Ag replacing Si at the coincidence-lattice interface between Si-terminated CoSi2(111) and Ta-terminated TaN(0001) in the WC structure, one solute atom per 0.86 nm², matched at 7:12 surface cells, rotated by 10.9°, TaN strained by -2.2% and -2.2%; r2SCAN (remark: not checked against measurements; an idealized interface, with no sites tried inside the TaN; the conductor would break within itself first); E_seg,FS (substitutional site in bulk CoSi2, solute on the CoSi2 fracture surface, negative if favourable): -1.33 eV
C substituting for Si at the coincidence interface of Si-terminated CoSi2(111) with bcc Ta(110), one solute atom per 1.22 nm², matched at 5:8 surface cells, rotated by 24.7°, Ta strained by 0.5% and -1.5%; r2SCAN (remark: not checked against measurements; an idealized interface, with no sites tried inside the Ta; the conductor would break within itself first); E_seg^FS from substitutional bulk CoSi2 to the Ta fracture surface (negative = favorable): -3.11 eV